Calculated properties

Within transition-state theory on RPBE//r²SCAN+rVV10, the reaction Cl* + H* → HCl(g) (recombinative desorption) at the two atoms of one dimer (Si-Cl and Si-H) on Si(001)-2×1:H (otherwise fully H-covered) at −3.0% in-plane strain (surface cell area 2.22 nm²) (remark: r2SCAN+rVV10 missed its lab check on barriers; the products lie above the transition state; the saddle may be that of another motion) is found to have a lg(k/s⁻¹) at 400 °C of -3.8, a lg(k/s⁻¹) at 600 °C of 0.5, a lg(k/s⁻¹) at 800 °C of 3.1 and a lg(k/s⁻¹) at 1000 °C of 5.0.
The reaction O-H* + VOCl3 → O-VOCl2* + HCl (first ligand exchange) on alpha-cristobalite SiO₂ (101) surface, single silanol coverage 4.9 /nm² (surface cell area 1.63 nm²) was studied in transition-state theory on rev-vdW-DF2//r²SCAN+rVV10 (remark: r2SCAN+rVV10 missed its lab check on barriers), where its log10 k_ads→TS (k in s⁻¹) at 300 °C equals 8.1 and its log10 k_ads→TS (k in s⁻¹) at 400 °C equals 8.7.